Calculated properties

one hydrogen atom per cell adsorbed on CsCl-type OsAl(110), A = 102 Å² per surface cell
functional: DFT (r2SCAN)
remark: the bare face reconstructs in this cell
d_Os-H (mean, added atom–substrate bonds): 1.63 angstrom